| Formula | Space group | Case | Theory | Remark | Result |
|---|---|---|---|---|---|
| monoclinic AlRh intermetallic | #12 | keeping the AlCu lattice | DFT-r2SCAN | - | mean nearest-neighbour distance 2.434 Å; average first-shell bond length around the Rh site 2.580 Å |
| trigonal ordered Hf0.5Zr1.5PbAs | #156 | keeping the HfZr3Sb2As2 lattice | DFT-r2SCAN | - | mean nearest-neighbour distance 2.743 Å; average Pb-site bond length (6 nearest neighbors) 2.966 Å |
| rhombohedral KErO2 (potassium erbium oxide) | #166 | +1.6% [0001] uniaxial strain, lateral dimensions fixed | DFT-PBEsol | doubtful: the cells may be in different spin or electronic states, so their differences needn't come from the stated change | mean nearest-neighbour distance 2.406 Å; shortest K nearest-neighbour distance 2.785 Å; maximum first-shell K–neighbour separation r_max 2.785 Å |
| Pd3CoPtNi7 | Pmm2 | on the lattice of Fe3CoPtNi7 | DFT-r2SCAN | - | mean nearest-neighbour distance 2.490 Å; average Pd-site bond length (12 nearest neighbors) 2.523 Å |
| Ti3PtS8 | P-3m1 | on the lattice of Hf3PtS8 | HSE06+D3 | - | mean nearest-neighbour distance 2.440 Å; average Ti-site bond length (6 nearest neighbors) 2.458 Å |
| trigonal ordered Cd0.75Zn0.25S0.75Te0.25 | #156 | +2% [11-20] uniaxial strain, lateral dimensions fixed | DFT-r2SCAN | - | mean nearest-neighbour distance 2.517 Å; shortest Te nearest-neighbour distance 2.760 Å; maximum first-shell Te–neighbour separation r_max 2.833 Å |
| orthorhombic AlB5N3Sb3 | #38 | keeping the AlB5N3As3 lattice | r²SCAN+rVV10 | - | mean nearest-neighbour distance 1.638 Å; average first-shell bond length around the Sb site 1.959 Å |
| tetragonal PdPtLiZn intermetallic | #139 | keeping the PdPtAuZn lattice | DFT-r2SCAN | - | mean nearest-neighbour distance 2.677 Å; average Li-site bond length (12 nearest neighbors) 2.844 Å |
| orthorhombic ordered Ba0.5Sr0.5GaH5 | #44 | - | DFT-r2SCAN | doubtful | mean nearest-neighbour distance 1.853 Å |
| PbMg4S3Se2 | I4mm | on the lattice of PbCd4S3Se2 | DFT-r2SCAN | - | mean nearest-neighbour distance 2.553 Å; average Mg-site bond length (6 nearest neighbors) 2.808 Å |
| trigonal Ba3Au2Zn2P4 (barium gold zinc phosphide) | #164 | (0001) biaxial strain, ε_∥ = -3%, ε_⊥ = 0 | DFT-r2SCAN | - | mean nearest-neighbour distance 2.657 Å; shortest Ba nearest-neighbour distance 3.177 Å; maximum first-shell Ba–neighbour separation r_max 3.622 Å |
| tetragonal Fe2WCSn | #123 | keeping the Fe2CrCSn lattice | DFT-r2SCAN | - | mean nearest-neighbour distance 2.129 Å; average W-site bond length (2 nearest neighbors) 2.029 Å |